Crystal	Space group	System	Theory	Configuration coordinate displacement ΔQ for the +1/0 transition [amu^½ Å]	Largest shift in atomic position between the relaxed +1 and 0 charge states [Å]
θ-alumina	C2/m	point defect N_O, O site surrounded by 3 Al atoms averaging 1.79 Å away, m_tot(q = +1) = 0 μB, m_tot(q = 0) = 1 μB	HISS	3.52	0.54